Calculated properties

With r2SCAN+rVV10, we obtain for FrRbTe (space group Pnma) a field gradient Vzz (Te) of 1.07 ×10²¹ V/m² and a field gradient's asymmetry (Te) of 0.28.
With r2SCAN, we obtain for Mg2Ag9Zn (space group P4/mmm) a wavelength (dip in reflectance) of 440 nm and a reflectance (dip in reflectance) of 49 %.
With r2SCAN, we obtain for RhCuZn2 (space group Fm-3m) a mean Bader charge (Rh) of -0.69 e, a mean Bader charge (Cu) of 0.01 e and a mean Bader charge (Zn) of 0.34 e.
Calculations on KNa4Br5 (space group C2/m) with r2SCAN+rVV10 yield an electrons per atom (filled shells, K 3p) of 6.0, a band centre from the valence band top (filled shells, K 3p) of -11.41 eV, an electrons per atom (filled shells, Br 4p) of 5.7 and a band centre from the valence band top (filled shells, Br 4p) of -0.81 eV.
With r2SCAN+rVV10, we obtain for C2H3ON5 (space group P2_1/m) a hole mass (along c) of 2.8 m_e, a hole mass (along b) of 11 m_e and a hole mass (normal to the bc plane) of 37 m_e.
Calculations on HfTiPt6 (space group P4/mmm) with r2SCAN yield an absorption of a small sphere in water (400 to 700 nm) of 6.8 μm²/μm³ and an absorption of a small sphere in water (700 to 1350 nm) of 2.1 μm²/μm³.
Calculations on Hf2NiN (space group Cmcm) with r2SCAN yield a states at the Fermi level of 0.44 per eV per atom.
Calculations on Ni2Ir (space group C2/m) with r2SCAN yield a magnetisation of 0.74 T and a spin polarisation at Fermi level of -29 %.
Calculations on TaRhCuGa (space group F-43m) with r2SCAN yield a nearest neighbours (Rh–Ga) of 2.65 Å, a nearest neighbours (Ta–Cu) of 2.65 Å and a nearest neighbours (Ta–Rh) of 2.65 Å.
Calculations on AgMnSnTe3 (space group P2_1/m) with r2SCAN+rVV10 yield a mean Bader basin volume (Ag) of 20.9 Å³, a mean Bader basin volume (Mn) of 14.2 Å³, a mean Bader basin volume (Sn) of 25.1 Å³ and a mean Bader basin volume (Te) of 34.9 Å³.
Calculations on TlCdHfF7 (space group Cmcm) with r2SCAN yield a mean Bader basin volume (Tl) of 30.9 Å³, a mean Bader basin volume (Cd) of 13.6 Å³, a mean Bader basin volume (Hf) of 9.4 Å³ and a mean Bader basin volume (F) of 14.9 Å³.
When SrP2O6 (phase not stated) is measured, the formation enthalpy is -587.5 kcal/mol, or -2.831 eV/atom (derived from vapour pressure data, Knudsen effusion). With r2SCAN, we obtain for SrP2O6 (space group P2_1) a formation energy of -2.7 eV/atom.
With HSE06, we obtain for Na2CeVCl8 (space group P2/m) a calculated band gap of 2.5 eV.
Calculations on C12H10Cl2CsN2O4 (space group P-1) with r2SCAN+rVV10 yield an electron mass within layers of 1.2 m_e, an electron density of states mass of 4.0 m_e, an effective density of conduction states at 300 K of 2e+20 per cm³, a distance to the next conduction band of 1.47 eV, a hole mass of 4.8 m_e and a hole mass within layers of 3.2 m_e.
Calculations on Ir5Ga2Si (space group Pbam) with r2SCAN yield a volume of 14 Å³/atom.
With r2SCAN shifted to the HSE06 gap, we obtain for Cs2KScF6 (space group Fm-3m) a refractive index at long wavelengths of 1.50, an electronic permittivity of 2.24, a refractive index at 589 nm of 1.50, a Abbe number of 84, an onset of direct absorption at 1 per μm of 9.25 eV and a calculated onset above band gap of 0.08 eV.
Calculations on NaPdTeO6 (space group P-31c) with r2SCAN yield an electrons per atom (filled shells, O 2p) of 4.8 and a band centre from the Fermi level (filled shells, O 2p) of -2.55 eV.
With r2SCAN+U, we obtain for PtCrSbO6 (space group P42nm) a bulk modulus of 236 GPa.
Calculations on La2Cu3Ge5 (space group Ibam) with r2SCAN yield a reflectance (450 nm) of 56 %, a reflectance (550 nm) of 59 %, a reflectance (633 nm) of 59 % and a reflectance (650 nm) of 60 %.
Calculations on Sc2RuAg2 (space group I4/mmm) with r2SCAN yield a bulk modulus of 114 GPa.
Measurements on Ta2O5 (rhombic) find a cohesive energy of 7.1745 eV per atom (0 K). With r2SCAN, we obtain for Ta2O5 (space group C2/m) a cohesive energy with spin-orbit coupling of 7.11 eV/atom.
Calculations on Ba3Mn2ScO9 (space group P6_3/mmc) with r2SCAN+U yield a quadrupole coupling size (Sc) of 4.30 MHz and a highest NQR line (Sc) of 0.921 MHz.
With r2SCAN, we obtain for Mg8Au3Bi2 (space group Cmmm) a nearest neighbours (Mg–Au) of 2.78 Å and a nearest neighbours (Mg–Bi) of 2.95 Å.
Calculations on CeRuS3 (space group Pnma) with r2SCAN yield an electron density of states mass of 32 m_e, an effective density of conduction states at 300 K of 4.6e+21 per cm³, a distance to the next conduction band of 0.00 eV, a hole mass of 1.8 m_e, a hole density of states mass of 3.2 m_e and an effective density of valence states at 300 K of 1.4e+20 per cm³.
Calculations on Zr2CrAl3 (space group P6_3/mmc) with r2SCAN yield a permittivity at 633 nm (ε1) of -0.16 and a permittivity at 633 nm (ε2) of 24.
Calculations on Nd2Ir2O7 (space group Fd-3m) with r2SCAN yield a hydrostatic bulk modulus of 201 GPa.
Calculations on Pt2InSe3 (space group P-3m1) with r2SCAN yield a reflectance (450 nm) of 46 %, a reflectance (550 nm) of 45 %, a reflectance (633 nm) of 44 % and a reflectance (650 nm) of 45 %.
With r2SCAN, we obtain for YMgInS4 (space group Imma) an elastic constant (C11) of 111 GPa, an elastic constant (C12) of 39.6 GPa, an elastic constant (C13) of 60.4 GPa, an elastic constant (C22) of 121 GPa, an elastic constant (C23) of 56.3 GPa and an elastic constant (C33) of 92.0 GPa.
With r2SCAN+rVV10, we obtain for C11H14N2O3 (space group P1) a hole mass (at 10° from the normal to the ac plane) of 1.5 m_e and a hole mass (at 6° from a) of 11 m_e.
Calculations on La6In2Ga (space group P-62m) with r2SCAN yield an electrons per atom (filled shells, La 5d) of 2.1, a band centre from the Fermi level (filled shells, La 5d) of -1.13 eV, an electrons per atom (filled shells, La 4f) of 0.1, a band centre from the Fermi level (filled shells, La 4f) of -0.70 eV, an electrons per atom (filled shells, In 5s) of 1.2 and a band centre from the Fermi level (filled shells, In 5s) of -5.12 eV.
With r2SCAN, we obtain for AgTaWO6 (space group P-31c) a bulk over shear modulus of 3.00, a longitudinal sound speed of 3.89 km/s, a transverse sound speed of 1.87 km/s, a mean sound speed of 2.10 km/s, a Debye temperature of 265 K and a minimum lattice thermal conductivity of 0.76 W/(m K).
With r2SCAN+rVV10, we obtain for LaAgSe2 (space group P-421m) an electron mass (in the ab plane) of 0.34 m_e and an electron mass (along c) of 0.27 m_e.